Calculated properties

Ni$_2$Cu$_3$In$_5$ in Cm, #8 by r²SCAN => density of states within about 0.4 eV of the Fermi level 0.322 states/eV per atom
MgZnSn in Cmc2$_1$, #36 by PBEsol (remark: doubtful) => density of states within about 0.4 eV of the Fermi level 0.256 states/eV per atom